First-principles data

Calculations on the second transition state in the aqueous cleavage of the Si-N bond of Si(NH2)2(OH)-NHSiH3 (a cluster model of silicon nitride) by F⁻ (1 further explicit water, etchant at 1 mol/L, associative path; at this point: H transfer) with B3LYP-D4/C-PCM yield a Si(central)–N(leaving) bond length of 1.993 Å and a magnitude of the imaginary vibrational frequency of 791 cm-1.

With B3LYP-D4/C-PCM, we obtain for TS3, F⁻ cleavage of the Si-N bond of SiF3-NHSiH3 (SiN_x cluster), aqueous (2 further explicit waters, etchant at 1 mol/L, associative path; at this point: 2 H transfers) a Si(central)–N(leaving) bond length of 1.884 Å and a magnitude of the imaginary vibrational frequency of 1137 cm-1.

Calculations on the transition state of the gas-phase ligand exchange Ta((CH3)3CN)(N(CH3)2)3 + SiH(CH3)3 → TaH((CH3)3CN)(N(CH3)2)2 + Si(CH3)3(N(CH3)2) (singlet path) with ωB97X-D3(BJ) yield a bond-forming Si···N distance of 2.16 Å and a forming-bond Si-N Mayer BO of 0.45.

Calculations on the second transition state for breaking the Si-N bond between Si(NH2)2F and N(SiH3)2 by the OH⁻ anion with the N(CH3)4⁺ cation in water, in a cluster model of silicon nitride (3 further explicit waters, etchant at 1 mol/L, its parts already together, associative path; at this point: Si-N breaks and H transfer) with B3LYP-D4/C-PCM yield a Si(central)–N(leaving) bond length of 2.635 Å and a magnitude of the imaginary vibrational frequency of 83 cm-1.

With B3LYP-D4/C-PCM, we obtain for the fifth transition state in the aqueous cleavage of the Si-N bond of Si(NH2)2(OH)-N(SiH3)2 (a cluster model of silicon nitride) by F⁻ with NH4⁺ (3 further explicit waters, etchant at 1 mol/L, its parts already together, associative path; at this point: Si-N breaks) a Si(central)–N(leaving) bond length of 2.495 Å and a magnitude of the imaginary vibrational frequency of 103 cm-1.

Calculations on the second intermediate in the aqueous cleavage of the Si-N bond of Si(NHSiH3)F2-NHSiH3 (a cluster model of silicon nitride) by two HF (3 further explicit waters, etchant at 1 mol/L, its parts already together, associative path; at this point: adduct) with B3LYP-D4/C-PCM yield a Si(central)–N(leaving) bond length of 1.850 Å.

Calculations on the SiF3-NHSiH3 cluster model of silicon nitride at the third transition state of Si–N cleavage by H3PO4(aq) (4 further explicit waters, etchant at 1 mol/L, associative path; at this point: Si-O forms) with B3LYP-D4/C-PCM yield a Si(central)–N(leaving) bond length of 1.923 Å, a magnitude of the imaginary vibrational frequency of 80 cm-1, a d(Si–O) of the forming bond of 2.866 Å and an angle between the forming bond and the leaving-group bond of 88 °.

Calculations on the intermediate in the aqueous cleavage of the Si-N bond of Si(OH)2F-NHSiH3 (a cluster model of silicon nitride) by H3PO4 with H3O⁺ (3 further explicit waters, etchant at 1 mol/L, its parts already together, associative path; at this point: adduct) with B3LYP-D4/C-PCM yield a Si(central)–N(leaving) bond length of 1.858 Å.